Compound  Space group  Method  Result
rhombohedral TlIF₆  R3̄m  r2SCAN shifted to the HSE06 gap  refractive index perpendicular to the c axis at 589 nm 1.83; refractive index along the c axis at 589 nm 1.81
rhombohedral InYSe₂  R3m  r2SCAN+rVV10 shifted to the HSE06 gap  calculated offset of the absorption onset above the band gap 1.31 eV; direct absorption onset at α = 10 μm⁻¹ 2.38 eV; absorption coefficient at 589 nm from direct transitions 0.00 per μm; ideal PCE at 0.5 μm absorber thickness (direct transitions only) 5.3 %
Mn2Pd9Sb  P4/mmm  DFT (r2SCAN)  11 component of the elastic stiffness tensor in Voigt notation 205 GPa; 12 component of the elastic stiffness tensor in Voigt notation 139 GPa; 13 component of the elastic stiffness tensor in Voigt notation 143 GPa; 33 component of the elastic stiffness tensor in Voigt notation 198 GPa; 44 component of the elastic stiffness tensor in Voigt notation 76.4 GPa; 66 component of the elastic stiffness tensor in Voigt notation 71.0 GPa
orthorhombic AgLiK₂Cl₄  Imma  r2SCAN+rVV10 shifted to the HSE06 gap  long-wavelength index of refraction 1.69; electronic contribution to the dielectric constant 2.86; refractive index at 589 nm 1.71; double refraction at long wavelengths 0.015; birefringence value (Δn) at λ = 589 nm 0.017; Abbe coefficient 45
tetragonal Ni₉Nb₂Mg  P4/mmm  DFT (r2SCAN)  first-neighbor distance r(Nb–Ni) 2.49 Å; minimum Ni–Ni interatomic distance 2.54 Å; first-neighbor distance r(Mg–Ni) 2.57 Å
monoclinic Co₁₉Si₈B₄  C2  DFT (r2SCAN)  plasma frequency ω_p 1.80 eV; root-mean-square Fermi velocity 2.10 ×10⁵ m/s; ρλ 36.8 ×10⁻¹⁶ Ω m²; minimum plasma energy ħω_p 1.32 eV; maximum Drude plasma frequency 2.47 eV; resistivity–mean free path product along the best axis 23.2 ×10⁻¹⁶ Ω m²
rhombohedral PdIr₂CoLa₆  R3  DFT (r2SCAN)  mean interband ε″ (800–2500 nm) 34
monoclinic C₁₀H₁₂ClN₃O₃S  Cc  r2SCAN+rVV10  first-neighbor distance r(H–N) 1.04 Å; first-neighbor distance r(C–H) 1.08 Å; first-neighbor distance r(C–N) 1.32 Å; first-neighbor distance r(C–O) 1.35 Å; minimum C–C interatomic distance 1.36 Å; first-neighbor distance r(O–S) 1.44 Å
orthorhombic Co₃YSi₂  Imma  DFT (r2SCAN)  atomic volume 13.3 Å³/atom
orthorhombic Al₄Ga₂Sr  Cmmm  DFT (r2SCAN)  plasma frequency ω_p 6.28 eV; root-mean-square Fermi velocity 8.66 ×10⁵ m/s; ρλ 11.9 ×10⁻¹⁶ Ω m²; minimum plasma energy ħω_p 5.30 eV; maximum Drude plasma frequency 6.85 eV; resistivity–mean free path product along the best axis 10.6 ×10⁻¹⁶ Ω m²
triclinic C₂₄H₄₈N₂O₂  P1̄  r2SCAN+rVV10  electron mass 20° off the a-axis 1.7 m₀; electron effective mass along a direction 6° from [11̄1] 1.8 m₀; electron effective mass along a direction 7° from [11̄1̄] 3.9 m₀
CsCeCo2Cl8  R-3  r2SCAN+U+rVV10  site-projected magnetic moment of Ce 1.01 μ_B; site-projected magnetic moment of Co 2.56 μ_B
SrMgZnIn2  I-4m2  DFT (r2SCAN)  PDOS(E_F) of strontium 4d orbitals per eV per atom of Sr 0.45; PDOS(E_F) of zinc 3d orbitals per eV per atom of Zn 0.010; PDOS(E_F) of indium 5s orbitals per eV per atom of In 0.039; PDOS(E_F) of indium 5p orbitals per eV per atom of In 0.70
KPaVO5  C2/c  DFT (r2SCAN)  site-projected magnetic moment of Pa 0.08 μ_B; site-projected magnetic moment of V 0.68 μ_B
orthorhombic Pd₂ThY  Amm2  DFT (r2SCAN)  R at λ = 450 nm 44 %; R at λ = 550 nm 49 %; R at λ = 633 nm 50 %; R at λ = 650 nm 49 %
tetragonal CuCo₃La₂Ge₄  P4̄m2  DFT (r2SCAN)  first-neighbor distance r(Co–Ge) 2.38 Å; first-neighbor distance r(Cu–Ge) 2.50 Å; first-neighbor distance r(La–Ge) 3.18 Å